DFT results

LaBiIn₂O₆ (Pmn2₁)
functional: DFT-HSE06
total magnetic moment per atom: 0.00 μB/atom

Sr₄As₂S (I-42d)
functional: r2SCAN+rVV10
heat of formation: -1.68 eV per atom